According to r²SCAN+D3(BJ), Pb1 Te2 Zn1 (space group No. 160) (+2% biaxial strain parallel to (0001)) has a lowest optical phonon frequency at Γ (imaginary shown as negative) of 25.56 1/cm. According to DFT (LDA), C1 O2 (space group No. 60) (-2.25% biaxial strain parallel to (100)) has a calculated E_g of 6.3 eV.